Simulation summary

- amorphous Si76Zr15Al9 oxide: r²SCAN+rVV10 (remark: a learned potential made the glass; the cells have voids) mean Born charge (Al) 2.66 e, mean Born charge (O) -1.73 e, mean Born charge (Si) 3.30 e, mean Born charge (Zr) 4.25 e